Simulation summary

We ran r2SCAN+D3(BJ) on Sb2SSeTe (R3m, rhombohedral) and found that its m$_{e}$* is 0.54 m₀.
We ran GGA-PBE on InAlO$_{3}$ (No. 9) and found that its m$_{e}$* is 0.39 m₀.
We ran DFT-LDA on ScInN2 (P4/mmm) (remark: doubtful) and found that its m$_{e}$* is 0.30 m₀.
We ran GGA-PBE on Mg$_{2}$TiSnO$_{6}$ (No. 146) and found that its m$_{e}$* is 0.84 m₀.
We ran GGA-PBEsol on Na$_{2}$Zn$_{2}$CSe (No. 99) and found that its m$_{e}$* is 0.12 m₀.
We ran WC on Ga3PAsSb (Imm2) (remark: doubtful: the gap is so narrow that the bands may be inverted) and found that its m$_{e}$* is 0.03 m₀.
We ran PBE+D3(BJ) on YTaBr$_{8}$ (No. 3) and found that its m$_{e}$* is 1.68 m₀.
We ran GGA-PBE on Cs$_{4}$NaAgTa$_{2}$S$_{8}$ (No. 22) and found that its m$_{e}$* is 1.64 m₀.
We ran r²SCAN on BaSrZr$_{2}$O$_{6}$ (No. 160) and found that its m$_{e}$* is 0.53 m₀.
We ran PBE+D3(BJ) on ScSbSe2Te (R3m) and found that its m$_{e}$* is 0.54 m₀.
When Hf$_{3}$S$_{4}$Se$_{2}$ (No. 12) is calculated with rev-vdW-DF2 (remark: doubtful), the m$_{e}$* is 0.51 m₀.
We ran revPBE+D3(BJ) on an ultrathin sheet of ordered GaTe$_{0.5}$Se$_{0.5}$ (No. 156) (4 layers thick) and found that its m$_{e}$* is 0.14 m₀.
We ran PBEsol+D3 on Ga4TeSSe2 (P3m1) and found that its m$_{e}$* is 0.10 m₀.
When Sn2SiGeO8 (Immm) is calculated with rVV10, the m$_{e}$* is 0.19 m₀.
When Sc$_{2}$InGaO$_{6}$ (No. 146) is calculated with GGA-PBE, the m$_{e}$* is 0.39 m₀.
When InP (I-4m2) is calculated with GGA-PBE, the m$_{e}$* is 0.04 m₀. When InP (phase not stated) is measured, the electron mass is 0.0806 m_e (77 K, band-edge, magnetophonon resonance).
We ran r2SCAN+rVV10 on Y$_{2}$CaSe$_{4}$ (No. 227) and found that its m$_{e}$* is 0.50 m₀.
When CaMg$_{2}$AsN (No. 12) is calculated with DFT-LDA, the m$_{e}$* is 0.18 m₀.
When ordered In$_{0.5}$Al$_{1.5}$O$_{3}$ (No. 146) is calculated with PBE+D3(BJ), the m$_{e}$* is 0.35 m₀.
When Mg$_{2}$Zn$_{3}$Cd$_{3}$O$_{8}$ (No. 6) is calculated with GGA-PBEsol, the m$_{e}$* is 0.13 m₀.
We ran GGA-PBEsol on Te$_{2}$MoO$_{9}$ (No. 164) and found that its m$_{e}$* is 0.23 m₀.
We ran r²SCAN on ordered In$_{1.5}$Al$_{0.5}$O$_{3}$ (No. 146) and found that its m$_{e}$* is 0.24 m₀.
When Mg$_{3}$ZnS$_{3}$Te (No. 38) is calculated with GGA-PBE, the m$_{e}$* is 0.22 m₀.
We ran rev-vdW-DF2 on an ultrathin sheet of SnPb$_{3}$O$_{4}$ (No. 107) (layer count 1) and found that its m$_{e}$* is 0.49 m₀.
We ran GFN1-xTB (tight binding) on HfGeSi$_{4}$N$_{8}$ (No. 6) (remark: doubtful) and found that its m$_{e}$* is 6.88 m₀.
When YInSc3N5 (Cm) is calculated with GGA-PBEsol, the m$_{e}$* is 0.37 m₀.
We ran GGA-PBE on Cs2Al2SO3 (R-3m) and found that its m$_{e}$* is 0.34 m₀.
We ran PBEsol+D3 on ordered Ge$_{0.5}$Si$_{0.5}$P (No. 8) (remark: doubtful: the gap is so narrow that the bands may be inverted) and found that its m$_{e}$* is 0.31 m₀.
We ran DFT-LDA on an ultrathin sheet of boron nitride (No. 187) (2 layers thick) and found that its m$_{e}$* is 0.50 m₀.
We ran GGA-PBEsol on magnesium metasilicate (No. 12) and found that its m$_{e}$* is 0.42 m₀.
When BaSrZrTiO6 (Pmmm) is calculated with optB88-vdW+U, the m$_{e}$* is 0.63 m₀.
We ran r²SCAN on bismuth selenide iodide (No. 62) and found that its m$_{e}$* is 0.33 m₀.